{"compound": "diamond (C)", "system": "Al_C-Be_C associate, charge 0, spin 1/2, about Cs symmetry, nucleus: C with 3 C at 1.51 to 1.58 Å, 1 Be at 1.64 Å and 1 Al at 2.17 Å, 4.11 Å from the atom with the most spin", "method": "HSE06", "¹³C hyperfine A-tensor eigenvalue closest to zero [MHz]": 4.99, "intermediate-magnitude principal value of the ¹³C hyperfine tensor [MHz]": 5.28, "largest-magnitude principal component of the carbon-13 HFC tensor [MHz]": 17.5, "core polarisation term of the ¹³C isotropic HFCC [MHz]": -4.63}
{"compound": "4H-SiC", "system": "Be_Si-Ge_Si associate, 4H polytype, charge -1, spin 1/2, on the hexagonal site of Si and the hexagonal site of Si, about C1 symmetry, nucleus: C with 1 Be at 1.83 Å, 2 Si at 1.84 Å and 1 Ge at 1.94 Å, 3.11 Å from the atom with the most spin", "method": "HSE06", "¹³C hyperfine A-tensor eigenvalue closest to zero [MHz]": 13.6, "intermediate-magnitude principal value of the ¹³C hyperfine tensor [MHz]": 13.8, "largest-magnitude principal component of the carbon-13 HFC tensor [MHz]": 39.5, "core polarisation term of the ¹³C isotropic HFCC [MHz]": -9.35}